Calculations on copper replacing molybdenum at the pure edge (1/2)⟨111⟩ dislocation in Mo (space group Im3̄m) (1/2⟨111⟩(110) slip system, dislocation line along ⟨112⟩, one defect every 7.7 Å along the dislocation) with RPBE on PBEsol geometries (remark: the same calculation in r2SCAN missed its lab check in other metals) yield a dislocation binding energy E_b (E_b > 0 means attraction) of 1.05 eV.
With rev-vdW-DF2//r2SCAN+rVV10, we obtain for MoO2Cl2 adsorbed on a full inhibitor layer of hexafluoroacetylacetone (enol) (bound by Hhfac + OH* → C5HO2F6* + H2O; 2.7 per nm²) on amorphous Al₂O₃ with 7.2 OH per 100 Å² of surface (surface cell area 1.11 nm²) (remark: not checked against measurements; one patch of a glass that a learned potential made; the slab has a lower form) a molecular adsorption energy (negative if bound) of -0.36 eV.
Calculations on the AlH₃ + ScBr₃ → AlH₃Br + ScBr₂ reaction with all species adsorbed on Al/Sc-terminated Al₃Sc(111) with r2SCAN+rVV10//rev-vdW-DF2 (remark: this method puts whole depositions too far uphill) yield a reaction energy with each species adsorbed separately of 1.23 eV.
With ωB97M-V/SMD//B3LYP-D4, we obtain for the aqueous oxidation of the Si-H bond of Si(OSiH3)(SiH3)(OH)-H (a cluster model of silicon with oxygen) by peracetic acid (1 M etchant, +3 explicit H2O, multi-step oxidation) (remark: this method missed its lab check) a gas-phase electronic energy component of the Gibbs free energy of activation at 25 °C of 24.0 kJ/mol, a continuum solvation term of the activation Gibbs energy ΔG‡ at 25 °C of 9.7 kJ/mol, a zero-point energy contribution to the Gibbs free energy of activation at 25 °C of 3.5 kJ/mol, a thermal enthalpy component of the free energy barrier at 25 °C of -3.4 kJ/mol and an entropy term (-TΔS) of the free energy barrier at 25 °C of 62.6 kJ/mol.
With LDA, we obtain for a 0°-aligned SnSe₂-on-GaSe heterobilayer in the AbbA CaB registry (stacking sequence read from the bottom up, capital letters denote anions, lattice-matched by strain) (remark: not checked against measurements) a calculated bandgap of 0.36 eV.
Calculations on In,Nb-codoped polar orthorhombic ZrO₂ (Pca2₁) with 3.12% In and 3.12% Nb on the cation sites (zero stress, single Zr₃₀InNbO₆₄ SQS, homogeneous polarization switching via the tetragonal phase) with r2SCAN+rVV10 (remark: not checked against measurements) yield a polarization switching barrier of 39.4 meV per formula unit, a ΔE between final and initial polarization states, E_final − E_initial, with dopants kept on their original sites of -0.8 meV per formula unit and a P_sp (half the switching charge along c) of 53.5 μC/cm2.
Calculations on the gas-phase dissociation SbS⁻ → Sb⁻ + S with ωB97M-V//ωB97X-D3(BJ) (remark: not checked against measurements) yield a dissociation energy D_0 of 4.30 eV.
Calculations on Ru₂SrGe₂ (space group I4/mmm) (relaxed using the r2SCAN functional) with PBEsol yield an average Fermi velocity of 4.11 ×10⁵ m/s.
Calculations on the gas-phase reaction PH2(NEtMe) → PH2(NHMe) + C2H4 with CCSD(T)//PBE0-D3(BJ) (remark: not checked against measurements) yield a reaction enthalpy change, ΔH_rxn (298 K) of 75.1 kJ/mol.
Calculations on the reaction CH* + O* → OH* + C* on Co(0001) with RPBE//rev-vdW-DF2 yield a reaction barrier referenced to the separately adsorbed reactants of 1.72 eV.
With HSE06, we obtain for Br on Se's site in free-standing monolayer 2H-WSe2 (remark: such sites, shapes and spins missed their lab check) a total spin moment, charge state -1 of 0.0 μ_B, a d(Br–W) to the nearest neighbour at q = -1 of 2.72 Å and a Bader charge on Br (q = -1) of -0.49 e.
With r2SCAN-D4/SMD//B3LYP-D4, we obtain for the rupture of the Si–N linkage of the Si(OH)₂-NH moiety in a ring-shaped silicon nitride model cluster, Si(OH)₂NH(SiH₂NH), by the OH⁻ ion in water (microsolvated by 3 extra waters, 1 mol/L etchant, associative route) (remark: this method missed its lab check) a ΔG_RC relative to isolated reactants (T = 25 °C) of -6.7 kJ/mol, a ΔG‡(TS1) vs. separated reactants (Si–O formation, 25 °C) of 34.4 kJ/mol, a ΔG(INT) vs. separated reactants (adduct, 25 °C) of -8.3 kJ/mol and a product-complex free energy at 25 °C, referenced to the free reactants of -115.0 kJ/mol.